Calculated properties

With DFT (r2SCAN), we obtain for PtAg5 (P4/mmm, tetragonal) a formation energy from the elements of -0.01 eV atom⁻¹.
Calculations on Ba4CuAu2Zn (Cm, monoclinic) with PET-OMAD-S (machine-learned potential) yield a cell volume per atom of 32.0 Å3/atom.
With PBEsol+D3(BJ), we obtain for a Se-for-P substitution (site 2 of 2) in RbP2H3O6 (P-1, triclinic) (1 out of 4) a cell spin magnetic moment of 1 Bohr magnetons and a largest atomic spin magnetic moment of 0.205 Bohr magnetons.
Calculations on the (100) surface of Zr2AlSi2 (Immm, orthorhombic) (t_film = 5.8 Å) with PET-OMAD-S (machine-learned potential) yield a surface energy σ of 1.85 J/m^2.
With HISS+SOC, we obtain for BaMgAgGe2 (I-4m2) a calculated bandgap energy of 0.00 eV.
Calculations on the (010) surface of MnFeGe (Pmmn, orthorhombic) (t_film = 9.4 Å) with DFT-PBEsol yield a magnetic moment of 1.69 μB per atom.
Calculations on a Cs-for-Rb substitution in vacancy-ordered double perovskite rubidium chloroplatinate (1 out of 8) with r²SCAN+D3(BJ) (remark: doubtful: it includes the strain energy of another functional's geometry) yield a substitutional energy of -0.10 eV.
With DFT (r2SCAN), we obtain for V2W3C2N3 (P3m1, trigonal) a cell length a of 2.850 Å and a unit cell dimension c of 13.76 Å.
With r²SCAN+rVV10, we obtain for the (110) surface of Zr2N (I41/amd) (7.9 Å film) a surface energy σ of 2.65 J/m^2.
Calculations on Cu substituting for B in AgBC4N4 (P-43m) (1 in 4) with AM05 (remark: doubtful: it includes the strain energy of another functional's geometry) yield a substitutional energy of 4.12 eV.
With SCAN+rVV10, we obtain for a W-for-Pt substitution (site 3 of 3) in platinous sulfide (PtS) (P4_2/m, tetragonal) (1 out of 16) a cell spin magnetic moment of 3.928 Bohr magnetons and a largest atomic spin magnetic moment of 2.280 Bohr magnetons.
Calculations on ordered Mg0.5Zn2.5Hf2 (P4/mmm, tetragonal) with PET-MAD-S 1.6 (machine-learned potential) (remark: doubtful: it relaxed to a cell whose proportions differ from the given one's by over 8%) yield a cell volume per atom of 17.6 Å3/atom.
With r²SCAN+rVV10, we obtain for tungsten triselenide (WSe3) (Cmcm, orthorhombic) a calculated density of 7.118 g/cm3, an average nearest-neighbour interatomic distance of 2.382 Å, a cell length a of 4.815 Å, a unit cell dimension c of 4.899 Å and a W–neighbour distance averaged over the 5 closest atoms of 2.462 Å.
Calculations on Sc3InAl4N8 (Pm, monoclinic) with r²SCAN+D3(BJ)-ATM yield a formation energy from the elements of -1.51 eV atom⁻¹.
With TM, we obtain for the (010) surface of In2Al3PAs4 (Cm) (4.1 Å film) a conduction band minimum below the vacuum level of 3.57 eV.
With DFT (LDA), we obtain for a neutral Al monovacancy (site 1 of 2) in ordered Ga0.25Al0.75N (I-42m, tetragonal) (40 atoms per supercell) a cell spin magnetic moment of 3 Bohr magnetons and a largest atomic spin magnetic moment of 0.535 Bohr magnetons.